formula & functional & newly formed Sn–H bond distance in product 1 [Å] & Sn–H Mayer bond order in the first product (new bond) & charge on Sn in the first product from Hirshfeld population analysis [e] & newly formed Si–C bond distance in product 2 [Å] & second-product Mayer bond order for the newly created Si–C bond & q$_{Hirshfeld}$(Si) at the reaction site in the second product [e] \\
\hline
the gas-phase ligand exchange Sn(CH3)4 + Si2H6 → SnH(CH3)3 + CH3SiH2SiH3 & ωB97X-D3(BJ) & 1.72 & 0.93 & 0.47 & 1.88 & 1.11 & 0.23 \\